r2SCAN+U gives CaZnFe2Ti4O12 (space group Immm) a cell volume per atom of 10.4 Å^3/atom.
ensemble Monte Carlo (on r2SCAN's valleys corrected by HSE06) gives AsInTeZn (space group Pmn21) (bands: hse06, direction: fastest, kelvin: 300, field: 100, length: 50) an average electron velocity over the first 50 nm at 100 kV/cm of 5.40 10⁷ cm/s and a MC-simulated electron mobility μ_n along the applied field of 4200 cm2/V·s.
DFT (r2SCAN) gives In5RhY (space group P4/mmm) a formation enthalpy of -0.54 eV per atom.
PBE0 gives K2Cd2Ge2O7 (space group C2221) a high-frequency dielectric constant of 2.86, a frequency of the softest optical mode at the Brillouin-zone center of 39 cm^-1 and a top of the phonon spectrum at Γ with the LO–TO correction applied of 857 cm^-1.
DFT (r2SCAN) gives the (20-21) surface of GdNiAl (space group P-62m) a γ_surf of 1.41 J/m².
r2SCAN, with independent particles predicts that La6N5 (space group C2/m) has a film k at 193 nm of 1.19, a 193 nm refractive index (RI) of the film of 2.20 and a thickness needed to block 193 nm light to OD 3 of 88 nm.
Boltzmann equation in the hybrid HSE06 gives GeO8Zr3 (space group I-42m) (temperature: 600) an average κ_L at 600 K (HSE06, BTE) of 2.22 W/mK, a κ_L along the lowest-κ direction at 600 K (HSE06, BTE) of 1.89 W/mK, a lattice thermal conductivity anisotropy ratio κ_max/κ_min at 600 K (BTE, HSE06) of 1.26, an average phonon linewidth-to-frequency ratio at 600 K from the Boltzmann transport equation with HSE06 of 7.33 % and an off-diagonal fraction κ_OD/κ_L at 600 K from phonon Boltzmann transport at the HSE06 level of 40.75 %.
a fit to the RPA's screening (on r2SCAN's bands) predicts that inverse spinel dizinc stannate (space group Imma) has an inverse screening length of 1.42 Å⁻¹.